crystal & symmetry & system & theory & calculated energy gap [eV] \\
\hline
Sn$_2$CdZnO$_4$ & P4/mmm, tetragonal & - & HSEsol & 0.00 \\
Sr$_3$CdNb$_2$O$_9$ & P-3m1, trigonal & - & HSE06@PBE & 4.80 \\
Al$_4$NAsSb$_2$ & R3m, rhombohedral & - & LDA & 0.00 \\
CsKAgBiBr$_6$ & F-43m, cubic & +0.75% biaxial strain in the (110) plane & HSE06@PBE & 2.02 \\
Pb$_2$ZrTiO$_6$ & Pmm2, orthorhombic & -2.25% biaxial strain in the (001) plane & PBEsol & 2.28 \\
RbNiCl$_3$ & P6$_3$/mmc, hexagonal & +2% uniaxial strain along [0001], other dimensions held & PBE+U & 2.87 \\
Ge$_3$Hf$_3$N$_8$ & R-3m, rhombohedral & - & revPBE & 0.00 \\
Ca$_2$ZrSnO$_6$ & P4/mmm, tetragonal & - & AM05 & 2.79 \\